Computed values

1. Si dangling bond (backed by three O) with added O near the interface of nitrided SiO2 on Si(001), 5.9 Å deep in a-SiO2, measured from interface 1: HISS (remark: one site in one model; shallow levels aren't counted; a lower structure may be missing; the passivant also bonds to other atoms) stable charge q for E_V ≤ E_F ≤ E_C of Si -1 e